DFT results

Task: estimate the r2SCAN result for wurtzite GaN with Mg on 12.5% of the cation sites and Hf on 12.5% of the cation sites (stress-free, one quasi-random Ga36Mg6Hf6N48 cell, single domain) (remark: not checked against measurements).
Answer: piezoelectric stress coefficient e33 1.42 C/m², piezoelectric stress coefficient e31 -0.50 C/m², piezoelectric stress coefficient e15 -0.25 C/m² and e31,eff of a substrate-clamped thin film -1.06 C/m²

Q: What does LAK + Boltzmann transport give for Al-terminated L12 Al3Sc(100) roughened by 0.5 monolayer of its own atoms on random lattice sites (mean of 2 samples, 134 Å² surface cell) (remark: the same calculation in r2SCAN missed its lab check on pure metals)?
A: The drift-momentum loss fraction 1 − p on electron scattering (specular = 0) is 0.742 and the Δρ·d per surface, thick-film limit is 19.94 μΩ cm nm.

Task: estimate the HSE06 on r²SCAN+rVV10 geometries result for the 4H phase of NaTaO3 (stress-free) (remark: not checked against measurements; the 4H hexagonal cell's phonons weren't tested).
Answer: total energy with respect to the perovskite phase 586.9 meV per formula unit

Task: estimate the HSE06 result for a C dangling bond (backed by three Si) with added OH near the interface of SiO2 on the polar faces of 4H-SiC (0.9 Å into the 4H-SiC from interface 2, the C face, (000-1), of 4H-SiC against SiO2) (remark: one site in one model).
Answer: M_tot (spin) for charge state +1 1 μ_B and largest atomic Hirshfeld spin population, on C, charge state +1 0.18 μ_B